Calculated properties

DFT-r2SCAN gives LaCdIn2Al4 (P4/mmm, No. 123) (-1.5% axial strain in the [110] direction) a lattice constant a of 4.778 Å, a lattice constant c of 8.104 Å, a density of 5.287 g/cm³, a mean distance to the nearest neighbour of 2.839 Å, a shortest distance from La to its first shell of neighbours of 3.595 Å and a longest distance from La to its first shell of neighbours of 4.052 Å.
DFT-r2SCAN gives W4ReMo3Sn4 (Amm2, No. 38) (-1.5% isotropic strain within the (100) plane) a lattice constant a of 4.541 Å, a lattice constant b of 4.431 Å, a lattice constant c of 21.66 Å, a density of 12.83 g/cm³, a mean distance to the nearest neighbour of 2.696 Å and a shortest distance from Re to its first shell of neighbours of 2.634 Å.
DFT-HSE06 predicts that Li2MgGeS4 (I-4) has a lattice constant a of 5.618 Å, a lattice constant c of 10.57 Å, a density of 2.379 g/cm³ and a mean distance to the nearest neighbour of 2.304 Å.
DFT-HSE06 predicts that Pb5SnS3Te3 (P3m1, No. 156) (+2.4% axial strain in the [0001] direction) has a lattice constant a of 4.362 Å, a lattice constant c of 22.03 Å, a density of 7.473 g/cm³, a mean distance to the nearest neighbour of 3.036 Å, a shortest distance from Sn to its first shell of neighbours of 2.882 Å and a longest distance from Sn to its first shell of neighbours of 3.237 Å.
When unstrained Bi2S3 (orthorhombic, Pnma) is measured, the density is 6.78 g/cm³ (298 K). DFT-r2SCAN predicts that Bi2S3 (Pccn, No. 56) (+0.8% isotropic strain within the (001) plane) has a lattice constant a of 5.664 Å, a lattice constant b of 15.88 Å, a lattice constant c of 6.609 Å, a density of 5.744 g/cm³, a mean distance to the nearest neighbour of 2.592 Å and a shortest distance from Bi to its first shell of neighbours of 2.577 Å.
DFT-r2SCAN gives Si4CSn3 (Cm, No. 8) a lattice constant a of 12.85 Å, a lattice constant b of 3.939 Å, a lattice constant c of 6.970 Å, a density of 4.579 g/cm³, a mean distance to the nearest neighbour of 2.248 Å and a β of the conventional cell of 98.91 °.
HSE06+D3 predicts that LaClAt2 (R3m) has a lattice constant a of 4.869 Å, a lattice constant c of 23.41 Å, a density of 6.162 g/cm³, a mean distance to the nearest neighbour of 3.184 Å, a shortest distance from Cl to its first shell of neighbours of 2.811 Å and a longest distance from Cl to its first shell of neighbours of 2.811 Å.
DFT-r2SCAN predicts that Ge3Si2C (P3m1) has a lattice constant a of 3.688 Å, a lattice constant c of 9.178 Å, a density of 4.395 g/cm³, a mean distance to the nearest neighbour of 2.196 Å, a shortest distance from C to its first shell of neighbours of 2.004 Å and a longest distance from C to its first shell of neighbours of 2.194 Å.
r²SCAN+D3(BJ) gives C20H12As4S4 (C2/c, No. 15) (remark: doubtful: two programs disagree under rVV10) a lattice constant a of 11.75 Å.
DFT-r2SCAN predicts that Ga5Al2As3Sb4 (R3m, No. 160) has a lattice constant a of 4.216 Å, a lattice constant c of 72.18 Å, a density of 4.996 g/cm³ and a mean distance to the nearest neighbour of 2.533 Å.
DFT-PBEsol gives Mn2Ir2Co2GaSi (P-4m2, No. 115) a lattice constant a of 4.105 Å, a lattice constant c of 5.852 Å, a density of 11.96 g/cm³, a mean distance to the nearest neighbour of 2.501 Å, a shortest distance from Mn to its first shell of neighbours of 2.481 Å and a longest distance from Mn to its first shell of neighbours of 2.561 Å.
r²SCAN+D3(BJ) gives Hf3ZrSe3Te5 (P3m1) (at 3 GPa) a lattice constant a of 3.816 Å, a lattice constant c of 25.14 Å, a density of 7.863 g/cm³, a mean distance to the nearest neighbour of 2.752 Å, a shortest distance from Te to its first shell of neighbours of 2.837 Å and a longest distance from Te to its first shell of neighbours of 2.885 Å.
DFT-r2SCAN predicts that Y2Cr2C3 (C2/m, No. 12) (-2% isotropic strain within the (001) plane) has a lattice constant a of 10.17 Å, a lattice constant b of 3.311 Å, a lattice constant c of 5.644 Å, a density of 5.767 g/cm³, a mean distance to the nearest neighbour of 2.054 Å and a shortest distance from C to its first shell of neighbours of 1.854 Å.
DFT-PBEsol predicts that CrNi3 (Pmmm, No. 47) has a lattice constant a of 2.444 Å, a lattice constant b of 3.514 Å, a lattice constant c of 4.876 Å, a density of 9.044 g/cm³ and a mean distance to the nearest neighbour of 2.428 Å.
DFT-PBEsol predicts that Co4Cu (R-3m, No. 166) has a lattice constant a of 2.458 Å, a lattice constant c of 30.35 Å, a density of 9.388 g/cm³ and a mean distance to the nearest neighbour of 2.421 Å.
DFT-HSE06 predicts that Ba2Cu2STeF2 (P4mm, No. 99) has a lattice constant a of 4.260 Å, a lattice constant c of 9.357 Å, a density of 5.862 g/cm³ and a mean distance to the nearest neighbour of 2.579 Å.